Calculated properties

According to GW (G0W0 from r2SCAN), monoclinic Ba2PbGeO6 (P2_1, monoclinic) has a calculated minimum vertical band gap of 3.539 eV.
According to DD-PBE0, orthorhombic Cd2Be2S3Se (Pmm2, orthorhombic) has a calculated minimum vertical band gap of 2.956 eV.
According to HSE06, pyrochlore lutetium titanate (under an applied pressure of 6 GPa) has a calculated minimum vertical band gap of 4.374 eV.
At the PBEsol level, tetragonal In2GaAl2N5 (I-4m2, tetragonal) shows a calculated minimum vertical band gap of 1.011 eV.